Within hybrid DFT (HSE06), Pt incorporated on the Si sublattice in 4H-CSi (4H polytype, charge -2, spin 1, on the hexagonal site of Si, about C3v symmetry, nucleus: C with 3 Si at 1.80 to 1.81 Å and 1 Pt at 2.13 Å, 2.13 Å from the atom with the most spin) (remark: the ground state is unsure) is found to have a principal ¹³C hyperfine value (smallest in size) of -4.51 MHz, a principal ¹³C hyperfine value (middle in size) of -4.51 MHz, a principal ¹³C hyperfine value (largest in size) of -6.24 MHz and a core-polarization part of the isotropic ¹³C hyperfine coupling of -0.89 MHz. Substitutional As paired with substitutional Mg in diamond (C) (charge 0, spin 1/2, about C3v symmetry, nucleus: C with 3 C at 1.52 to 1.53 Å and 1 As at 1.83 Å, 1.83 Å from the atom with the most spin, mean of 3 alike) was studied in hybrid DFT (HSE06), where its principal ¹³C hyperfine value (smallest in size) equals 7.38 MHz, its principal ¹³C hyperfine value (middle in size) equals 7.79 MHz, its principal ¹³C hyperfine value (largest in size) equals 15.7 MHz and its core-polarization part of the isotropic ¹³C hyperfine coupling equals -2.07 MHz.